When MnB2O4 (space group C2/c) is calculated with PBEsol+U+V, the fraction of d character at the top of the valence band in PBEsol+U+V is 23 %, the average U value from linear response theory is 6.28 eV and the average intersite interaction V with the ligands from linear-response theory is 0.67 eV.